zirconium diffusing along a symmetric Σ3 (111)[1-10] tilt boundary in FCC aluminum / PBEsol (remark: the same calculation in r2SCAN missed its lab check) / migration energy of the Zr–vacancy pair on Al sites along [1-10]: 1.35 eV / migration energy of the Zr–vacancy pair on Al sites along [11-2]: 1.35 eV